DFT results

Calculations on a (100) slab of tetragonal intermetallic TiPt₃ [I4/mmm, no. 139] (film thickness 9.7 Å) with HISS (remark: doubtful: it includes the strain energy of another functional's geometry) yield a surface energy of 2.61 J/m2.

With optB88-vdW, we obtain for Ta substituting for Sc in CaScSn6 [P4/mmm] (1 in 4) (remark: doubtful: it includes the strain energy of another functional's geometry) a substitution energy of 2.89 eV.

Calculations on a Ge-on-Sb substitution (site 3 of 3) in trigonal Sb₂Se [P3̄m1, no. 164] (substitution level 1/24) with HSE06+D3(BJ) (remark: doubtful: it includes the strain energy of another functional's geometry) yield a substitution energy of 0.36 eV.

With rVV10, we obtain for a sheet of HfZr3S8 [P2/m] (1 layer) a calculated band gap of 1.21 eV.

Calculations on the (100) surface of YAu2Ga2 [I4/mmm] (7.9 Å film) with r2SCAN+SOC yield a work function of 4.18 eV.

Calculations on the (100) surface of Zr2PtNi2 [P4/mbm] (6.9 Å film) with DFT (PBEsol) yield a surface energy of 2.27 J/m2.

Calculations on a neutral Hf-site vacancy in monoclinic ordered Hf₀.₅Ti₀.₅O₂ [P2₁, no. 4] (24-atom simulation cell) with HSE06 hybrid DFT (remark: doubtful) yield a calculated widest gap near the Fermi level of 1.768 eV. Experimentally, Hf0.5Ti0.5O2 (orthorhombic, Pbcn) has an optical gap of 3.42 eV (film, annealed, indirect allowed transition, XPS Hf:Ti 0.38:0.62, optical absorption).

With DFT (PBEsol), we obtain for tetragonal intermetallic RuIr₅Ga₄ [P4/mmm, no. 123] a bulk modulus of 262 GPa.

With DFT (PBEsol), we obtain for the neutral Ir self-interstitial in trigonal Y₃IrPdAgIn₃ [P3, no. 143] (pure-element reservoirs, 27-atom supercell) a formation energy of 1.46 eV.

With HISS, we obtain for a (101) slab of tetragonal CdCoOS [P4/nmm, no. 129] (film thickness 10.2 Å) a largest spin moment on one atom of 2.611 μB.

With HSE06 hybrid DFT, we obtain for AgIn6Bi [P4/mmm] a volume of 26.2 Å³/atom.

With r2SCAN-L, we obtain for a Ti-on-Sc substitution (next to 3 As, 3 Ga and 2 Sc) in hexagonal scandium gallium arsenide Sc₁₀Ga₃As₃ [P6̄2m, no. 189] (with 10% titanium) (remark: doubtful: the average over energy may be far from the value at the Fermi level itself, and can even change the other way) a density of states within about 0.4 eV of the Fermi level of 0.768 states/eV per atom.

With BEEF-vdW, we obtain for monoclinic ordered CoSi₀.₅Ge₀.₅ [Cm, no. 8] a volume of 12.7 Å³/atom.

Calculations on a Bi-on-Sn substitution (site 2 of 2) in trigonal tantalum tin selenide TaSn₄Se₁₀ [P3̄m1, no. 164] (substitution level 1/12) with rVV10 yield a density of states within about 0.4 eV of the Fermi level of 0.339 states/eV per atom.

Calculations on a neutral N-site vacancy in tetragonal titanium chromium nitride TiCrN [P4/nmm, no. 129] (24-atom simulation cell) with r2SCAN meta-GGA yield a density of states within about 0.4 eV of the Fermi level of 0.525 states/eV per atom.

With r2SCAN meta-GGA, we obtain for a Mn-on-Na substitution in tetragonal sodium technetium oxide Na₄TcO₅ [I4, no. 79] (substitution level 1/12) a largest spin moment on one atom of 3.344 μB.

With N12, we obtain for tetragonal yttrium copper phosphide YCu₄P₂ [P4₂/mnm, no. 136] a density of states within about 0.4 eV of the Fermi level of 0.248 states/eV per atom.

Calculations on Cd substituting for Si in diamond cubic Si [Fd-3m] (1 in 54) with r2SCAN meta-GGA yield a lattice constant a of 5.461 Å, a mean distance from the doped site to its 4 nearest neighbours of 2.518 Å and a change in volume per atom of 0.883 %.

With DFT (PBEsol), we obtain for tetragonal strontium tin phosphide Sr₄SnP [P4/mmm, no. 123] a density of states within about 0.4 eV of the Fermi level of 0.413 states/eV per atom.

Calculations on a Cu-on-Mn substitution in a sheet of calcium manganese iodide Ca₂MnI₆ (substitution level 1/4) with DFT-LDA yield a work function of 6.25 eV.

Calculations on a (100) film of CaMgSb2 (about 9 Å thick ({100} on the underlying tetragonal axes), with Zn for the outermost Mg) with HSE06 hybrid DFT yield a calculated band gap of 0.56 eV.

Calculations on a freestanding sheet of rhombohedral TaSe₂H [R3m, no. 160] (2 ML) with DFT-LDA yield an ionization energy of 5.72 eV.

With BEEF-vdW, we obtain for a (110) slab of tetragonal intermetallic Ta₃Mn [P4/mmm, no. 123] (film thickness 8.8 Å) a work function of 4.74 eV.

With DFT (PBEsol), we obtain for Bi substituting for Si (site 2 of 3) in VSiC2 [P3m1] (1 in 12) a density of states within about 0.4 eV of the Fermi level of 0.376 states/eV per atom.